As4 Ge1 Si1 Zn2 [#1] by PET-OMat-S (machine-learned potential) → energy of formation -0.1 eV per atom
Re1 V1 [#74] by PET-OMat-S (machine-learned potential) → energy of formation -0.3 eV per atom
LaCo2As2 [I4/mmm] by r2SCAN → energy of formation -0.8 eV per atom
Mg4 O7 Zn3 [#166], R-3m-type order, 14% pairs of dissimilar atoms by MACE-MPA-0+D3(BJ) (machine-learned potential) → energy of formation -2.3 eV per atom
As2 Sb2 Se3 Te3 [#44] by PBEsol → energy of formation 0.0 eV per atom
C1 Cr1 Fe2 Sc1 [#123] by LDA → energy of formation -0.2 eV per atom
Cl1 F1 Li1 [#139] by PBEsol+D3 → energy of formation -2.0 eV per atom
Ge1 Se1 Te1 [#71] by SOGGA (remark: doubtful: it includes the strain energy of another functional's geometry) → energy of formation 0.0 eV per atom
Cd3 Mg1 Te4 [#11] by optPBE-vdW → energy of formation -0.4 eV per atom
Hf3 S6 Se2 Ti1 [#12] by rev-vdW-DF2 → energy of formation -1.6 eV per atom
In1 Ni1 Se8 V4 [#216] by PET-OMat-S (machine-learned potential) → energy of formation -0.6 eV per atom
Ge3 Ni1 Sr1 [#107] by PET-OMat-S (machine-learned potential) → energy of formation -0.5 eV per atom
Cu2 Ni1 [#164] by BLYP → energy of formation 0.0 eV per atom
Cd1 Ge1 O4 Rb2 [#82] by PBEsol → energy of formation -1.6 eV per atom
C₁₀H₁₅N₃O₈ [#1] by r²SCAN+D3(BJ) → energy of formation -0.6 eV per atom
Bi2 Cd3 Cl8 S2 [#12] by r²SCAN+D4 → energy of formation -1.1 eV per atom
Nb2 Ru3 [#139] by PBEsol → energy of formation -0.1 eV per atom
As3 P1 V12 [#202] by SG4 → energy of formation -0.6 eV per atom
C3 N1 Zr6 [#5] by PBEsol → energy of formation -1.0 eV per atom
Co4 Mg1 Zn3 [#123] by MACE-MPA-0 (machine-learned potential) (remark: doubtful: it relaxed to a cell whose proportions differ from the given one's by over 8%) → energy of formation 0.1 eV per atom
O8 Ti1 Zr3 [#65] by MACE-MPA-0 (machine-learned potential) → energy of formation -3.4 eV per atom
Co1 Ni7 [#166] by AM05 (remark: doubtful: it includes the strain energy of another functional's geometry) → energy of formation 0.1 eV per atom
C4 Hf2 Sc1 Ta1 [#10] by BEEF-vdW → energy of formation -0.9 eV per atom
Al5 Co1 Nb1 Ti3 [#99] by PET-OMat-S (machine-learned potential) → energy of formation -0.4 eV per atom